DFT results

compound; symmetry; functional; remark; energy of mixing from MgCdTe2 and ZnCdTe2 in the Cm structure [meV/atom]
monoclinic MgZnCd2Te4; No. 8; rSCAN; doubtful: it includes the strain energy of another functional's geometry; 4.950